DFT results

Compound & Space group & Theory & Result \\
\hline
NbSBr2 & C2 & MACE-MPA-0+D3(BJ) (machine-learned potential) & bulk modulus 26 GPa \\
Ti6CuTe2 & P-62m & DFT (LDA) & density of states within about 0.2 eV of the Fermi level 0.753 states/eV per atom \\